Simulation summary

Compound; Symmetry; System; Method; Remark; Isotropic ⁹⁹Tc hyperfine coupling a [MHz]; Axial ⁹⁹Tc hyperfine coupling b (A∥ = a + 2b) [MHz]
diamond cubic Si; Fd-3m; Tc_Si center, charge 0, spin 1/2, about D2d symmetry, nucleus: Tc with 4 Si at 2.37 Å, part of the defect and with the most spin; HSE06; "transition-metal guests' couplings missed their lab check; the orbital term is left out, and may be large"; -159; 91.6